First-principles data

Compound  Symmetry  Case  Functional  γ_surf [J/m²]
Sr4TiMo3O12  P4/mmm  (112) facet  DFT (r2SCAN)  1.56
YTe2  P4/nmm  (112) facet  r2SCAN+rVV10  0.54
CuBe2BS4  I-42m  (102) surface  DFT (r2SCAN)  0.61
Re3B  R-3c  (10-14) facet  DFT (r2SCAN)  2.47